According to optB88-vdW//rev-vdW-DF2, SiHF2/NiSi(010) (Ni/Si-terminated, axis convention b < a < c) (remark: the same calculation in rev-vdW-DF2 missed its lab check) has a ΔE_f (vs. HF(g), SiH4(g), H2(g)) of -3.37 eV.